Compound & Symmetry & Case & Method & Remark & Result \\
\hline
ZnLi2Ge & F-43m & - & DFT (LDA) & doubtful: it includes the strain energy of another functional's geometry & ΔEf -0.37 eV/atom \\
Bi3SbS2TeSe3 & Cm & - & optB88-vdW & - & mixing energy relative to Bi3SbS2Te4 and Bi3SbS2Se4 in the Cm structure -17.88 meV/atom \\
CuAl & P4/mmm & (110) surface, 4.1 Å film & RPBE+D3 & - & vacuum work function 4.23 eV \\
Y2O2Te & I4/mmm & - & DFT (LDA) & - & calculated direct gap Eg,dir 2.190 eV \\